First-principles data

Q: What does r²SCAN shifted to the HSE06 gap + spin-orbit coupling give for Bi2CdZrO6 (R3)?
A: The refractive index for 589 nm light polarised normal to the c axis is 2.46 and the real part of the refractive index for E ∥ c at 589 nm is 2.35.

Q: What does r²SCAN+rVV10 shifted to the HSE06 gap give for monoclinic HgPb<sub>2</sub>O<sub>2</sub>Cl<sub>2</sub> (C2/m)?
A: The refractive index n for 589 nm light polarised normal to (001) is 2.28, the refractive index at 589 nm for light polarized along b is 2.31 and the n<sub>a</sub>(589 nm) is 2.33.

Task: estimate the r²SCAN shifted to the HSE06 gap + spin-orbit coupling result for orthorhombic LuSeAt (Pmmn).
Answer: n<sub>a</sub>(589 nm) 2.79, refractive index at 589 nm for light polarized along b 2.61 and real part of the refractive index for E ∥ c at 589 nm 2.54

Q: What does r²SCAN+rVV10 shifted to the HSE06 gap give for Cs2LiAs (Cmcm)?
A: The n<sub>a</sub>(589 nm) is 3.09, the refractive index at 589 nm for light polarized along b is 3.39 and the real part of the refractive index for E ∥ c at 589 nm is 3.25.

Task: estimate the r²SCAN shifted to the HSE06 gap result for InRhTeO6 (P-31c).
Answer: refractive index for 589 nm light polarised normal to the c axis 2.35 and real part of the refractive index for E ∥ c at 589 nm 2.11

Q: What does r²SCAN+rVV10 shifted to the HSE06 gap give for RbK₂Au₃P₂ (R3̄m)?
A: The refractive index for 589 nm light polarised normal to the c axis is 4.12 and the real part of the refractive index for E ∥ c at 589 nm is 2.97.

Q: What does r²SCAN shifted to the HSE06 gap give for orthorhombic Na<sub>2</sub>BaSi<sub>4</sub> (sodium barium silicide) (Ima2)?
A: The n<sub>a</sub>(589 nm) is 4.30, the refractive index at 589 nm for light polarized along b is 4.17 and the real part of the refractive index for E ∥ c at 589 nm is 4.29.

Task: estimate the r²SCAN shifted to the HSE06 gap + spin-orbit coupling result for Rb2TlZnCl5 (I4/mcm).
Answer: refractive index for 589 nm light polarised normal to the c axis 1.78 and real part of the refractive index for E ∥ c at 589 nm 1.82

Q: What does r²SCAN shifted to the HSE06 gap give for monoclinic Li<sub>5</sub>S<sub>2</sub>Cl (P2<sub>1</sub>/c)?
A: The real part of the refractive index for E ∥ c at 589 nm is 1.89, the refractive index at 589 nm for light polarized along b is 1.89 and the refractive index along a* (λ = 589 nm) is 1.90.

Q: What does r²SCAN+rVV10 shifted to the HSE06 gap give for orthorhombic CeTl<sub>2</sub>SbS<sub>4</sub> (Imma)?
A: The n<sub>a</sub>(589 nm) is 3.83, the refractive index at 589 nm for light polarized along b is 3.84 and the real part of the refractive index for E ∥ c at 589 nm is 3.82.

Q: What does r²SCAN+rVV10 shifted to the HSE06 gap give for monoclinic CuMgBr<sub>4</sub> (copper magnesium bromide) (C2/m)?
A: The refractive index at 589 nm for light polarized at 41° to a is 1.50, the refractive index at 589 nm for light polarized along b is 2.01 and the n (λ = 589 nm, E at 16° to c) is 2.76.

Q: What does r²SCAN shifted to the HSE06 gap give for monoclinic BiCd<sub>4</sub>O<sub>10</sub>B<sub>3</sub> (Cm)?
A: The n (λ = 589 nm, E at 12° to c) is 1.98, the refractive index at 589 nm for light polarized along b is 2.00 and the refractive index at 589 nm for light polarized at 22° to a is 2.03.